DFT results

Calculations on CaCo2Ge2 (No. 139) with r2SCAN (remark: the magnetic order is undecided) yield a magnetic moment per atom of 0.00 μB per atom.

Calculations on Zr21S8 (No. 87) with r2SCAN yield a magnetic moment per atom of 0.00 μB per atom.

Calculations on Li3Mg2Ni2 (R-3m) with r2SCAN yield a magnetic moment per atom of 0.00 μB per atom.

With r2SCAN, we obtain for Rh2Ti3Se7S (No. 8) a magnetic moment per atom of 0.00 μB per atom.